First-principles data

PdSr2Ba [Cmcm], (001) surface plane, t_film = 5.2 Å by HSE12s → work function Φ 2.35 eV
PtPdGe [P63mc], (10-10) surface plane, t_film = 14.2 Å by mBEEF → work function Φ 4.92 eV
PtNb4 [Fmmm], (100) surface plane, t_film = 6.9 Å by DFT (r2SCAN) → work function Φ 3.75 eV
WNi3 [P63/mmc], (0001) surface, 4.2 Å film by DFT (LDA) → work function Φ 5.22 eV